[revTPSS] Hf2SSe3 (space group P3m1), neutral Se-on-S antisite, 24-atom cell, from the pure elements (remark: doubtful: it includes the strain energy of another functional's geometry): defect formation energy = 0.3 eV
[HSE06] monoclinic Sr2IrGa2 (space group C2/m), (010) surface, 6.5 Å film: density of states within about 0.2 eV of the Fermi level = 0.368 states/eV per atom
[PBEsol] rhombohedral MoGeO2 (space group R-3m), (11-20) surface, 8.4 Å film: surface energy = 1.2 J/m²
[PBEsol] orthorhombic ditantalum silicide (Ta2Si) (space group Pnma), Co substitutional on Ta (10-fold site), 1 in 16: substitution energy = 0.9 eV